Computed values

We ran DFT (r2SCAN) on the (001) face of MnGa<sub>6</sub> (P2<sub>1</sub>/m) and found that its surface energy γ is 0.7 J m-2.
We ran DFT (r2SCAN) on the (101) face of strontium selenate (SrSeO<sub>4</sub>) (I4<sub>1</sub>/a) and found that its surface energy γ is 0.6 J m-2.
When the (110) face of AgZn<sub>2</sub>GaS<sub>4</sub> (Pmn2<sub>1</sub>) is calculated with DFT (r2SCAN), the surface energy γ is 0.4 J m-2.
We ran r2SCAN+rVV10 on the (130) face of germanium(IV) sulfide (GeS<sub>2</sub>) (Ibam) and found that its surface energy γ is 0.1 J m-2.
We ran DFT (r2SCAN) on the (110) face of TiCoBi (F-43m) (no spin) and found that its surface energy γ is 1.5 J m-2.
When the (110) face of orthorhombic triiron boride is calculated with DFT (r2SCAN), the surface energy γ is 2.6 J m-2.
We ran DFT (r2SCAN) on the (102) face of MgBeSi<sub>2</sub>As<sub>4</sub> (I-4) and found that its surface energy γ is 0.8 J m-2.
When the (11-23) surface of PdRhO2 (R-3m) is calculated with DFT (r2SCAN), the surface energy γ is 1.6 J m-2.
We ran r2SCAN+rVV10 on the (221) face of elemental phosphorus (P) (C2/m) and found that its surface energy γ is 0.1 J m-2.
We ran DFT (r2SCAN) on the (100) face of Ca<sub>2</sub>BiMnO<sub>6</sub> (P2<sub>1</sub>/c) and found that its surface energy γ is 0.7 J m-2.
We ran r2SCAN+rVV10 on the (331) surface of LiMgAuSn (F-43m) and found that its surface energy γ is 0.7 J m-2.
When the (0001) face of Ti<sub>5</sub>Al<sub>2</sub>C<sub>3</sub> (R-3m) is calculated with DFT (r2SCAN), the surface energy γ is 2.1 J m-2.
When the (0001) face of Nb<sub>4</sub>AlC<sub>2</sub> (P6<sub>3</sub>/mmc) is calculated with DFT-PBEsol, the surface energy γ is 2.5 J m-2.
When the (112) face of AcNiGa<sub>3</sub> (I4mm) (no spin) is calculated with DFT (r2SCAN), the surface energy γ is 1.1 J m-2.
When the (110) face of MgSn<sub>2</sub>O<sub>5</sub> (Cmcm) is calculated with DFT (r2SCAN), the surface energy γ is 0.9 J m-2.
We ran DFT (r2SCAN) on the (30-1) face of Cr<sub>2</sub>TiS<sub>4</sub> (C2/m) and found that its surface energy γ is 0.7 J m-2.
When the (111) face of zinc-blende Ge<sub>0.5</sub>Si<sub>0.5</sub> is calculated with DFT (r2SCAN) (remark: may be polar), the surface energy γ is 1.6 J m-2.
When the (100) surface of RhSbAs (P21/c) is calculated with DFT (r2SCAN), the surface energy γ is 1.1 J m-2.
When the (110) face of MnNiAl<sub>2</sub> (P4/mmm) is calculated with DFT (r2SCAN), the surface energy γ is 1.8 J m-2.
We ran DFT-PBEsol on the (011) face of TiV<sub>5</sub> (P-1) and found that its surface energy γ is 2.8 J m-2.
When the (21-31) face of SrCu<sub>6</sub>As<sub>4</sub> (P-6m2) is calculated with DFT (r2SCAN) (remark: perhaps lowered by a distortion), the surface energy γ is 0.5 J m-2.
When the (21-31) face of ε-tungsten semicarbide is calculated with DFT (r2SCAN), the surface energy γ is 3.0 J m-2.
We ran r2SCAN+U on the (10-12) surface of Zn2Mn3O8 (P63mc) (remark: may be polar) and found that its surface energy γ is 1.3 J m-2.
We ran DFT (r2SCAN) on the (001) face of ordered Ga<sub>0.5</sub>Al<sub>0.5</sub>PO<sub>4</sub> (C2) and found that its surface energy γ is 1.3 J m-2.
When the (110) face of cubic boron monophosphide is calculated with DFT (r2SCAN), the surface energy γ is 2.1 J m-2.
When the (211) face of ordered InSb<sub>0.5</sub>P<sub>0.5</sub> (I-42d) is calculated with DFT (r2SCAN), the surface energy γ is 0.6 J m-2.
We ran DFT (r2SCAN) on the (321) face of Sc<sub>4</sub>Pd<sub>7</sub>Ge<sub>6</sub> (Im-3m) and found that its surface energy γ is 1.4 J m-2.
We ran DFT (r2SCAN) on the (100) face of silver(I) hexafluorophosphate (AgPF<sub>6</sub>) (Fm-3m) (remark: perhaps lowered by a distortion) and found that its surface energy γ is 0.1 J m-2.
We ran DFT (r2SCAN) on the (131) face of Sc<sub>3</sub>Ni<sub>3</sub>Ga (Cmcm) (no spin) and found that its surface energy γ is 1.6 J m-2.
We ran DFT (r2SCAN) on the (001) face of Ruddlesden-Popper K<sub>3</sub>Co<sub>2</sub>F<sub>7</sub> and found that its surface energy γ is 0.2 J m-2.
When the (22-1) surface of Ni6O7 (P-1) is calculated with DFT (r2SCAN), the surface energy γ is 1.1 J m-2.
When the (105) face of ordered FeGa<sub>0.2</sub>Al<sub>0.8</sub> (P4/mmm) is calculated with DFT (r2SCAN), the surface energy γ is 1.6 J m-2.